First-principles data

compound; symmetry; case; method; remark; defect formation energy at mid-gap [eV]
Ba2CaWO6; I4/m; V_O center, Wyckoff 4e, fractional coordinates (0, 0, 0.27), defect formation energy minimized over allowed chemical potentials; r2SCAN with HSE06 band edges; further charges may be stable; -1.42
β-Li3TaO4; C2/c; Ta on Li's site, site 8f at 0.04 0.1 0.13, in the growth that favours it most; r2SCAN with HSE06 band edges; further charges may be stable; -1.77
HfO2; Pca21; Y on Hf's site, in the growth that favours it most; r2SCAN with HSE06 band edges; -; -0.18
Cu2ZnSiSe4; Pmn21; Cu_Zn center, in the growth regime where the defect forms most readily; r2SCAN with HSE06 band edges; -; -0.21